{"compound": "dipotassium oxide", "space_group": "Fm-3m", "method": "PBEsol0", "calculated band gap E_g [eV]": 4.17}
{"compound": "Pb2TiZrO6", "space_group": "Amm2", "method": "r2SCANh", "calculated minimum vertical band gap [eV]": 3.365}
{"compound": "2H-silicon carbide", "space_group": "P63mc", "method": "r²SCAN", "calculated minimum vertical band gap [eV]": 4.487, "experiment": "SiC (3C, F-43m): smallest direct gap = 6.0 eV (298 K)"}
{"compound": "Ba3Si2", "space_group": "P43212", "method": "PET-OMAD-S (machine-learned potential)", "atomic volume [Å3/atom]": 32.0}
{"compound": "HgZn7SeTe7", "space_group": "Pm", "system": "-2% uniaxial strain along [001]", "method": "r²SCAN", "cell length a [Å]": 7.512, "b [Å]": 4.337, "unit-cell parameter c [Å]": 13.92, "density [g cm⁻³]": 5.971, "avg. NN distance r_NN [Å]": 2.608, "shortest center-to-vertex distance in the Te coordination polyhedron [Å]": 2.613}
{"compound": "rock-salt HfC", "space_group": "Fm-3m", "method": "LDA", "density of states N(E) averaged over approximately E_F ± 0.2 eV [states/eV per atom]": 0.148}
{"compound": "In5PAs4", "space_group": "I-4", "system": "-2% (001) biaxial strain", "method": "GFN1-xTB (tight binding)", "lowest optical phonon frequency at Γ (imaginary shown as negative) [1/cm]": 37.13}
{"compound": "CoPt3Cu3", "space_group": "Imm2", "system": "+0.75% biaxial strain in the (001) plane", "method": "PBE", "calculated band gap E_g [eV]": 0.00}